First-principles data

A 2D sheet of Ge<sub>2</sub>AsP [Cm, no. 8] (2-layer slab) was studied in MACE-MPA-0+D3(BJ) (machine-learned potential), where its energy of cleavage equals 0.55 J/m^2. Within DFT-PBE, substitutional scandium on the hafnium site in Hf<sub>2</sub>Zr<sub>3</sub>Al [R32, no. 155] (substitution level 1/8) is found to have a mean density of states in a window of roughly ±0.4 eV centred on E<sub>F</sub> of 0.951 states/eV per atom. rocksalt lanthanum monotelluride(110) surface (11.3 Å thick film) was studied in rVV10 (remark: doubtful: it includes the strain energy of another functional's geometry), where its specific surface energy equals 0.90 J/m^2. Within SCAN, Ru<sub>2</sub>RhPt [Pmm2, no. 25] (remark: doubtful: it includes the strain energy of another functional's geometry) is found to have a formation enthalpy of 0.05 eV/atom.